Calculated properties

LDA predicts that ordered LiBa0.5Sr0.5Sb [P-3m1] has an electron effective mass of 0.37 electron masses.
PBEsol predicts that a Bi_{Pb} center in full-Heusler PbPd2Sc (dopant: Bi, 12.5%) has a density of states within about 0.4 eV of the Fermi level of 0.478 states/eV per atom.
r2SCAN+D3(BJ)-ATM gives a S_{O} center (next to 1 Hf, 2 La and 1 Sr) in HfLa2SrO6 [R3] (sublattice concentration 1/18) (remark: doubtful: it includes the strain energy of another functional's geometry) a substitution energy of 2.97 eV.
r2SCANh+SOC predicts that a Pd_{S} center (3-fold site) in Sb2AsS2 [C2/m] (sublattice concentration 1/12) has a calculated widest gap near the Fermi level of 0.639 eV and a calculated gap between filled and empty levels of 0.639 eV.
PBEsol gives AlCuAuMn [F-43m] a lattice constant a of 6.092 Å, a density of 10.06 g/cm³, a mean distance to the nearest neighbour of 2.638 Å and a shortest distance between two atoms of 2.638 Å.
PBEsol predicts that a P_{As} center (site 1 of 2) in In5N2As3 [Imm2] (sublattice concentration 1/9) (remark: doubtful: it relaxed to a cell whose proportions differ from the given one's by over 8%) has a density of states within about 0.4 eV of the Fermi level of 0.063 states/eV per atom.
PBEsol predicts that the (11-20) Nb3TiC3 surface [R3m] (slab thickness = 7.7 Å) has a calculated band gap of 0.00 eV.
EAM (force field) gives the (010) Al3AgTi2 surface [Cmmm] (slab thickness = 6.2 Å) a surface energy of 1.27 J/m².
LDA predicts that the (10-11) SrBa2Sb2 surface [P-3m1] (slab thickness = 12.3 Å) has an electron affinity of 2.19 eV.
vdW-DF3-opt2 gives the (100) surface of CaGeO3 perovskite [Pnma] (5.3 Å film) an electron affinity of 3.17 eV.
PBEsol predicts that the (110) ordered Hf0.2Zr0.8C surface [I4/mmm] (slab thickness = 4.7 Å) has a work function of 3.09 eV.
HSE06 predicts that Zn substituting for Pt in Mg5Rh4Pt [P4/mmm] (1 in 4) has a density of states within about 0.4 eV of the Fermi level of 0.315 states/eV per atom.